{"formula": "Y2LuAuZn2", "sg": "P-3m1", "xc": "HSE12", "D(E) averaged from about 0.2 eV below to about 0.2 eV above EF [states/eV per atom]": 0.533}
{"formula": "SrHfPt2", "sg": "P4/mmm", "xc": "WC", "D(E) averaged from about 0.2 eV below to about 0.2 eV above EF [states/eV per atom]": 0.550, "average electron speed at the Fermi level [10⁵ m/s]": 4.981}
{"formula": "Nb2Pb", "sg": "I4/mmm", "xc": "r²SCAN+SOC", "D(E) averaged from about 0.2 eV below to about 0.2 eV above EF [states/eV per atom]": 0.411, "average electron speed at the Fermi level [10⁵ m/s]": 4.389}
{"formula": "WRh2Cu", "sg": "I4/mmm", "xc": "DFT (LDA)", "D(E) averaged from about 0.2 eV below to about 0.2 eV above EF [states/eV per atom]": 0.442, "average electron speed at the Fermi level [10⁵ m/s]": 5.657}
{"formula": "NbRu2Pt", "sg": "P4/mmm", "case": "+1.12% shear strain between [100] and [001]", "xc": "DFT (r2SCAN)", "D(E) averaged from about 0.2 eV below to about 0.2 eV above EF [states/eV per atom]": 0.702, "average electron speed at the Fermi level [10⁵ m/s]": 4.905, "strain energy per atom [meV atom⁻¹]": 1.276, "tangential stress [GPa]": 2.478}
{"formula": "Bi2Te5", "sg": "C2/m", "xc": "DFT (LDA)", "D(E) averaged from about 0.2 eV below to about 0.2 eV above EF [states/eV per atom]": 0.341}
{"formula": "Lu2AlSi2", "sg": "Immm", "case": "on the lattice of Hf2AlSi2", "xc": "HSEsol", "D(E) averaged from about 0.2 eV below to about 0.2 eV above EF [states/eV per atom]": 0.357}
{"formula": "ordered TaW0.5Mo0.5", "sg": "Fm-3m", "xc": "hybrid DFT (HSE06)", "remark": "doubtful", "D(E) averaged from about 0.2 eV below to about 0.2 eV above EF [states/eV per atom]": 0.683, "average electron speed at the Fermi level [10⁵ m/s]": 7.021}
{"formula": "IrCuGa4", "sg": "I422", "xc": "DFT (PBEsol)", "D(E) averaged from about 0.2 eV below to about 0.2 eV above EF [states/eV per atom]": 0.430, "direction-averaged Drude plasma frequency [eV]": 5.761, "basal-plane Drude plasma energy ħω_p [eV]": 6.046, "Drude plasma frequency for light polarized along c [eV]": 5.144, "ρ0λ averaged over transport directions [10⁻¹⁶ Ω m²]": 10.62, "basal-plane ρλ [10⁻¹⁶ Ω m²]": 9.634}
{"formula": "SrYO4", "sg": "Cm", "xc": "DFT (PBEsol)", "remark": "doubtful: a missing or small moment may come from starting with too little spin, or none", "D(E) averaged from about 0.2 eV below to about 0.2 eV above EF [states/eV per atom]": 0.979}
{"formula": "A15 V3Au", "case": "-2.4% biaxial strain in the (001) plane", "xc": "PBEsol+SOC", "remark": "doubtful: the average over energy may be far from the value at the Fermi level itself, and can even change the other way", "D(E) averaged from about 0.2 eV below to about 0.2 eV above EF [states/eV per atom]": 1.713}
{"formula": "MoNi3Zn2", "sg": "P4/mmm", "xc": "DFT (LDA)", "D(E) averaged from about 0.2 eV below to about 0.2 eV above EF [states/eV per atom]": 0.554}
{"formula": "Ag4Al3", "sg": "Immm", "case": "+2% biaxial strain in the (001) plane, other dimensions held", "xc": "vdW-DF-cx", "D(E) averaged from about 0.2 eV below to about 0.2 eV above EF [states/eV per atom]": 0.283}
{"formula": "Pd2In", "sg": "R3m", "xc": "DFT (LDA)", "D(E) averaged from about 0.2 eV below to about 0.2 eV above EF [states/eV per atom]": 0.493}
{"formula": "W5Cr", "sg": "P4/mmm", "xc": "LDA+SOC", "D(E) averaged from about 0.2 eV below to about 0.2 eV above EF [states/eV per atom]": 0.526}
{"formula": "BaCaAuAg", "sg": "F-43m", "xc": "DFT (LDA)", "D(E) averaged from about 0.2 eV below to about 0.2 eV above EF [states/eV per atom]": 0.631, "average electron speed at the Fermi level [10⁵ m/s]": 5.274}
{"formula": "orthorhombic NiGe", "sg": "Pnma", "case": "+1.6% biaxial strain in the (010) plane, other dimensions held", "xc": "DFT (PBEsol)", "D(E) averaged from about 0.2 eV below to about 0.2 eV above EF [states/eV per atom]": 0.322, "strain energy per atom [meV atom⁻¹]": 6.356, "average in-plane stress (σxx + σyy)/2 (tensile > 0) [GPa]": 4.658}
{"formula": "Hf2TiSSe5", "sg": "Cm", "case": "at 3 GPa", "xc": "DFT (LDA)", "D(E) averaged from about 0.2 eV below to about 0.2 eV above EF [states/eV per atom]": 0.185}
{"formula": "Ti3In", "sg": "Pm-3n", "xc": "DFT (LDA)", "D(E) averaged from about 0.2 eV below to about 0.2 eV above EF [states/eV per atom]": 1.258}
{"formula": "Li4Co", "sg": "I4/m", "xc": "DFT (r2SCAN)", "D(E) averaged from about 0.2 eV below to about 0.2 eV above EF [states/eV per atom]": 0.404, "spin polarization near the Fermi level [%]": -17.55, "maximum local spin moment [Bohr magnetons]": 1.963}
{"formula": "AlPt2In", "sg": "Cmcm", "xc": "r²SCAN+D3(BJ)+SOC", "D(E) averaged from about 0.2 eV below to about 0.2 eV above EF [states/eV per atom]": 0.236}
{"formula": "Y2ZrC3", "sg": "I4/mmm", "xc": "WC", "D(E) averaged from about 0.2 eV below to about 0.2 eV above EF [states/eV per atom]": 0.625}
{"formula": "Ti6GaN", "sg": "R-3", "xc": "DFT (LDA)", "D(E) averaged from about 0.2 eV below to about 0.2 eV above EF [states/eV per atom]": 1.008}
{"formula": "CrCu5", "sg": "Cmmm", "xc": "DFT (r2SCAN)", "remark": "not the ground state", "D(E) averaged from about 0.2 eV below to about 0.2 eV above EF [states/eV per atom]": 0.402, "spin polarization near the Fermi level [%]": -4.94, "maximum local spin moment [Bohr magnetons]": 3.543}
{"formula": "anti-rutile dititanium nitride", "case": "+1.5% uniaxial strain along [110]", "xc": "hybrid DFT (HSE06)", "D(E) averaged from about 0.2 eV below to about 0.2 eV above EF [states/eV per atom]": 0.351, "strain energy per atom [meV atom⁻¹]": 3.216, "uniaxial stress (tension positive) [GPa]": 5.658}
{"formula": "Pt2AuZn3", "sg": "P4/mmm", "case": "at 3 GPa", "xc": "vdW-DF-C09", "D(E) averaged from about 0.2 eV below to about 0.2 eV above EF [states/eV per atom]": 0.254}
{"formula": "Fe3Zn", "sg": "P4/mmm", "xc": "DFT (r2SCAN)", "D(E) averaged from about 0.2 eV below to about 0.2 eV above EF [states/eV per atom]": 0.522, "average electron speed at the Fermi level [10⁵ m/s]": 4.709, "spin polarization near the Fermi level [%]": -42.86, "maximum local spin moment [Bohr magnetons]": 2.942}
{"formula": "SnSi6C", "sg": "P3m1", "case": "at 5 GPa", "xc": "GFN1-xTB (tight binding)", "D(E) averaged from about 0.2 eV below to about 0.2 eV above EF [states/eV per atom]": 0.514}
{"formula": "Zn2C", "sg": "P6_3/mmc", "xc": "r²SCAN+SOC", "D(E) averaged from about 0.2 eV below to about 0.2 eV above EF [states/eV per atom]": 0.337}
{"formula": "BaPb2MgO", "sg": "P4/mmm", "xc": "DFT (LDA)", "D(E) averaged from about 0.2 eV below to about 0.2 eV above EF [states/eV per atom]": 0.383}
{"formula": "trigonal barium disilicide", "sg": "P-3m1", "xc": "DFT (r2SCAN)", "D(E) averaged from about 0.2 eV below to about 0.2 eV above EF [states/eV per atom]": 0.284, "average electron speed at the Fermi level [10⁵ m/s]": 5.646}
{"formula": "Ti3Co2Ir3", "sg": "P-62m", "xc": "HISS", "D(E) averaged from about 0.2 eV below to about 0.2 eV above EF [states/eV per atom]": 0.574}